Compound & Case & Theory & Remark & Integrated s spin density within the atom's PAW sphere [electrons] & Atomic p spin population (PAW sphere) [electrons] & d contribution to the atomic spin moment inside the PAW sphere [electrons] \\
\hline
InGaZnO$_4$ (amorphous) & Ga atom (neighbours O at 1.82, 1.84, 1.85 and 1.92 Å; nearest metal In at 3.03 Å; 2.58 Å from the defect) at interstitial H (charge 0; as H on metal; nearest metals Zn at 1.8 Å, Ga at 2.5 Å, Ga at 2.6 Å, Ga at 2.8 Å and Zn at 2.9 Å) & r²SCAN & a learned potential made the glass; the structure isn't a minimum in HSE06; this form is never the stable one in HSE06 & -0.002 & -0.004 & 0.000 \\